Computed values

cadmium orthostannate, (010) film, approx. thickness 10 Å, Mg instead of the outermost Cd by PBEsol -> mean nearest-neighbour (NN) spacing 2.050 Å, geometric thickness (center to center of the outermost atoms) 8.165 Å, distance from a substituted site to the nearest host atom in the film 1.920 Å
orthorhombic ordered Ta0.5Nb0.5N (Imm2), neutral nitrogen self-interstitial, relative to the pure elements, supercell of 32 atoms by r²SCAN+rVV10 (remark: doubtful: it includes the strain energy of another functional's geometry) -> defect formation enthalpy ΔHf 4.23 eV
cubic SrPbTi2O6 (Fm-3m) by MACE-MPA-0 (machine-learned potential) -> mean atomic volume 12.4 A^3/atom
ScInSb2Te6, neutral Te vacancy (site 3 of 6) in a sheet, 20-atom cell, from the pure elements by PET-OMAD-S (machine-learned potential) -> defect formation enthalpy ΔHf 1.74 eV
SrCu2Sb2 (P4/nmm), (100) surface, 4.5 Å film by PBEsol -> density of states within about 0.2 eV of the Fermi energy 0.407 states/eV per atom
monoclinic InAlO3 (Cm) by LDA -> E_f -2.43 eV/atom
rutile vanadium dioxide by PBE -> density of states within about 0.2 eV of the Fermi energy 0.473 states/eV per atom, degree of spin polarisation around EF 97.03 %, maximum local spin moment 1.013 Bohr magnetons
InGa2Al3N6 (Cm) by PBE -> length of lattice vector a 16.83 Å, lattice parameter b 3.222 Å, c-axis length 5.238 Å
monoclinic ordered Ga0.5ScAl0.5BN3 (Cm) by vdW-DF-cx (remark: doubtful: it includes the strain energy of another functional's geometry) -> excess enthalpy over a mechanical mixture of Cm GaAl3B2N6 and Cm GaSc3B2N6 -70.94 meV per atom
W2S3Te (Pmn21) by LDA (remark: doubtful) -> conduction-band effective mass 0.52 m₀
tetrataenite (NiFe), (110) face, 5.2 Å thick film by PBEsol -> mean nearest-neighbour (NN) spacing 2.440 Å, slab thickness d between the centres of the outermost atoms 3.456 Å, shortest interatomic distance d_min 2.428 Å
monoclinic NaMg4LaBi4 (P2/m) by PBEsol -> E_f -0.48 eV/atom
cubic KTO by PBE -> length of lattice vector a 4.024 Å [lab value: a = 3.989 Å (perovskite)]
(110)-oriented orthorhombic ordered Hf0.5Ti0.5Si surface (Pmc21), 9.0 Å thick film by PW91 -> density of states within about 0.2 eV of the Fermi energy 0.722 states/eV per atom
rhombohedral HgSiN2 (R3m), silicon-site gallium, site fraction 1/7 by SCAN (remark: doubtful: it includes the strain energy of another functional's geometry) -> substitution energy E_sub 0.63 eV
fluorite-type Al2Cu (Fm-3m), neutral aluminum self-interstitial, supercell of 24 atoms by PBEsol -> maximum displacement of a host atom from its unrelaxed position 0.135 Å